Computed values

According to r²SCAN, KNaCdO2 (C2/c, no. 15) has a vibrational free energy (50 K) of 40 meV/atom, a vibrational free energy (100 K) of 36 meV/atom, a vibrational free energy (200 K) of 19 meV/atom, a vibrational free energy (298 K) of -8 meV/atom, a vibrational free energy (600 K) of -131 meV/atom and a vibrational free energy (1000 K) of -353 meV/atom.
At the r2SCAN+rVV10 level, MgTe (P42/mnm) shows a vibrational free energy (50 K) of 28 meV/atom, a vibrational free energy (100 K) of 22 meV/atom, a vibrational free energy (200 K) of -3 meV/atom, a vibrational free energy (298 K) of -38 meV/atom, a vibrational free energy (600 K) of -188 meV/atom and a vibrational free energy (1000 K) of -447 meV/atom.
According to r²SCAN, CsC2N5 (C2/c) has a vibrational free energy (50 K) of 115 meV/atom, a vibrational free energy (100 K) of 111 meV/atom, a vibrational free energy (200 K) of 96 meV/atom, a vibrational free energy (298 K) of 76 meV/atom, a vibrational free energy (600 K) of -16 meV/atom and a vibrational free energy (1000 K) of -185 meV/atom.
At the r2SCAN+U level, BaMn(CO3)F2 (P63/m, no. 176) shows a vibrational free energy (50 K) of 76 meV/atom, a vibrational free energy (100 K) of 73 meV/atom, a vibrational free energy (200 K) of 60 meV/atom, a vibrational free energy (298 K) of 39 meV/atom, a vibrational free energy (600 K) of -61 meV/atom and a vibrational free energy (1000 K) of -247 meV/atom.
At the r2SCAN+rVV10 level, BaSrMgBi2 (Cmc21) shows a vibrational free energy (50 K) of 17 meV/atom, a vibrational free energy (100 K) of 9 meV/atom, a vibrational free energy (200 K) of -22 meV/atom, a vibrational free energy (298 K) of -65 meV/atom, a vibrational free energy (600 K) of -240 meV/atom and a vibrational free energy (1000 K) of -533 meV/atom.
According to r²SCAN, L12 TiIr3 (Pm-3m) has a vibrational free energy (50 K) of 30 meV/atom, a vibrational free energy (100 K) of 27 meV/atom, a vibrational free energy (200 K) of 9 meV/atom, a vibrational free energy (298 K) of -20 meV/atom, a vibrational free energy (600 K) of -152 meV/atom and a vibrational free energy (1000 K) of -386 meV/atom.
At the r²SCAN level, NaLi2Sb (Fm-3m) shows a vibrational free energy (50 K) of 37 meV/atom, a vibrational free energy (100 K) of 34 meV/atom, a vibrational free energy (200 K) of 17 meV/atom, a vibrational free energy (298 K) of -10 meV/atom, a vibrational free energy (600 K) of -135 meV/atom and a vibrational free energy (1000 K) of -358 meV/atom.
At the r2SCAN+rVV10 level, RhBr3 (C2/m) shows a vibrational free energy (50 K) of 28 meV/atom, a vibrational free energy (100 K) of 23 meV/atom, a vibrational free energy (200 K) of 1 meV/atom, a vibrational free energy (298 K) of -32 meV/atom, a vibrational free energy (600 K) of -177 meV/atom and a vibrational free energy (1000 K) of -428 meV/atom.
According to r²SCAN, CrB-type ScSi has a vibrational free energy (50 K) of 47 meV/atom, a vibrational free energy (100 K) of 46 meV/atom, a vibrational free energy (200 K) of 36 meV/atom, a vibrational free energy (298 K) of 17 meV/atom, a vibrational free energy (600 K) of -82 meV/atom and a vibrational free energy (1000 K) of -272 meV/atom.
At the r²SCAN level, SrBi2O6 (P-31m) shows a vibrational free energy (50 K) of 58 meV/atom, a vibrational free energy (100 K) of 55 meV/atom, a vibrational free energy (200 K) of 43 meV/atom, a vibrational free energy (298 K) of 23 meV/atom, a vibrational free energy (600 K) of -77 meV/atom and a vibrational free energy (1000 K) of -266 meV/atom.
According to r²SCAN, KCdZn2(BO3)2F (P-31c) has a vibrational free energy (50 K) of 80 meV/atom, a vibrational free energy (100 K) of 78 meV/atom, a vibrational free energy (200 K) of 66 meV/atom, a vibrational free energy (298 K) of 47 meV/atom, a vibrational free energy (600 K) of -44 meV/atom and a vibrational free energy (1000 K) of -217 meV/atom.
According to r²SCAN, LiBa4Sb3O12 (Im-3m) has a vibrational free energy (50 K) of 56 meV/atom, a vibrational free energy (100 K) of 53 meV/atom, a vibrational free energy (200 K) of 41 meV/atom, a vibrational free energy (298 K) of 21 meV/atom, a vibrational free energy (600 K) of -81 meV/atom and a vibrational free energy (1000 K) of -272 meV/atom.